DFT results

[r²SCAN] CuBe2GaTe4 [I-42m]: Te rms vibrational amplitude per axis at 0 K = 3.7 pm, Te rms vibrational amplitude per axis at room temperature = 8.9 pm
[r²SCAN] ordered ZnSe₀.₅S₀.₅ [R3m]: S rms vibrational amplitude per axis at 0 K = 5.0 pm, S rms vibrational amplitude per axis at room temperature = 9.5 pm, Zn rms vibrational amplitude per axis at 0 K = 4.8 pm, Zn rms vibrational amplitude per axis at room temperature = 11.0 pm, Se rms vibrational amplitude per axis at 0 K = 4.2 pm, Se rms vibrational amplitude per axis at room temperature = 9.7 pm
[r²SCAN] 2H-YCuO₂: O rms vibrational amplitude per axis at 0 K = 5.5 pm, O rms vibrational amplitude per axis at room temperature = 8.6 pm, Cu rms vibrational amplitude per axis at 0 K = 5.1 pm, Cu rms vibrational amplitude per axis at room temperature = 11.6 pm, Y rms vibrational amplitude per axis at 0 K = 3.8 pm, Y rms vibrational amplitude per axis at room temperature = 8.4 pm
[r²SCAN] rhombohedral Al₄C₃ [R3̄m]: C rms vibrational amplitude per axis at 0 K = 5.1 pm, C rms vibrational amplitude per axis at room temperature = 6.3 pm, Al rms vibrational amplitude per axis at 0 K = 4.6 pm, Al rms vibrational amplitude per axis at room temperature = 6.4 pm
[r²SCAN] β-ZnP₂: P rms vibrational amplitude per axis at 0 K = 4.7 pm, P rms vibrational amplitude per axis at room temperature = 7.9 pm, Zn rms vibrational amplitude per axis at 0 K = 4.5 pm, Zn rms vibrational amplitude per axis at room temperature = 9.0 pm
[r²SCAN] BiO2 [C2/c]: O rms vibrational amplitude per axis at 0 K = 6.0 pm, O rms vibrational amplitude per axis at room temperature = 9.7 pm, Bi rms vibrational amplitude per axis at 0 K = 3.0 pm, Bi rms vibrational amplitude per axis at room temperature = 7.5 pm
[r²SCAN] orthorhombic SnSe [Pnma]: Se rms vibrational amplitude per axis at 0 K = 4.7 pm, Se rms vibrational amplitude per axis at room temperature = 12.2 pm, Sn rms vibrational amplitude per axis at 0 K = 4.6 pm, Sn rms vibrational amplitude per axis at room temperature = 13.3 pm
[r²SCAN] La₃AgSnSe₇ [P6₃]: Se rms vibrational amplitude per axis at 0 K = 4.4 pm, Se rms vibrational amplitude per axis at room temperature = 9.8 pm, Ag rms vibrational amplitude per axis at 0 K = 4.7 pm, Ag rms vibrational amplitude per axis at room temperature = 13.2 pm, Sn rms vibrational amplitude per axis at 0 K = 3.9 pm, Sn rms vibrational amplitude per axis at room temperature = 9.9 pm
[r²SCAN] CaIn₂P₂ [P6₃/mmc]: P rms vibrational amplitude per axis at 0 K = 5.0 pm, P rms vibrational amplitude per axis at room temperature = 9.0 pm, Ca rms vibrational amplitude per axis at 0 K = 5.3 pm, Ca rms vibrational amplitude per axis at room temperature = 10.0 pm, In rms vibrational amplitude per axis at 0 K = 4.0 pm, In rms vibrational amplitude per axis at room temperature = 9.7 pm
[r²SCAN] Sr2YNbO6 [P21/c]: Nb rms vibrational amplitude per axis at 0 K = 3.1 pm, Nb rms vibrational amplitude per axis at room temperature = 5.7 pm
[r²SCAN] chalcopyrite BeSnP₂: Be rms vibrational amplitude per axis at 0 K = 6.7 pm, Be rms vibrational amplitude per axis at room temperature = 9.0 pm, P rms vibrational amplitude per axis at 0 K = 4.7 pm, P rms vibrational amplitude per axis at room temperature = 7.8 pm, Sn rms vibrational amplitude per axis at 0 K = 3.6 pm, Sn rms vibrational amplitude per axis at room temperature = 7.9 pm
[r²SCAN] ordered Mg₀.₅Cd₀.₅Te [R3m]: Mg rms vibrational amplitude per axis at 0 K = 6.4 pm, Mg rms vibrational amplitude per axis at room temperature = 14.9 pm, Cd rms vibrational amplitude per axis at 0 K = 4.9 pm, Cd rms vibrational amplitude per axis at room temperature = 16.1 pm, Te rms vibrational amplitude per axis at 0 K = 4.4 pm, Te rms vibrational amplitude per axis at room temperature = 14.0 pm
[r²SCAN] ZnScRhO₄ [Imma]: Rh rms vibrational amplitude per axis at 0 K = 3.0 pm, Rh rms vibrational amplitude per axis at room temperature = 5.5 pm
[r²SCAN] Zn₂InPN₄ [Pmn2₁]: N rms vibrational amplitude per axis at 0 K = 4.9 pm, N rms vibrational amplitude per axis at room temperature = 6.5 pm, P rms vibrational amplitude per axis at 0 K = 3.7 pm, P rms vibrational amplitude per axis at room temperature = 5.2 pm, Zn rms vibrational amplitude per axis at 0 K = 4.0 pm, Zn rms vibrational amplitude per axis at room temperature = 7.0 pm
[r²SCAN] MgCN₂ [R3̄m]: C rms vibrational amplitude per axis at 0 K = 5.5 pm, C rms vibrational amplitude per axis at room temperature = 8.2 pm, N rms vibrational amplitude per axis at 0 K = 6.0 pm, N rms vibrational amplitude per axis at room temperature = 9.3 pm, Mg rms vibrational amplitude per axis at 0 K = 5.3 pm, Mg rms vibrational amplitude per axis at room temperature = 8.7 pm
[r²SCAN] Ba₂(BO₃)I [P3̄m1]: B rms vibrational amplitude per axis at 0 K = 5.5 pm, B rms vibrational amplitude per axis at room temperature = 9.4 pm, O rms vibrational amplitude per axis at 0 K = 6.4 pm, O rms vibrational amplitude per axis at room temperature = 11.3 pm, I rms vibrational amplitude per axis at 0 K = 4.7 pm, I rms vibrational amplitude per axis at room temperature = 13.1 pm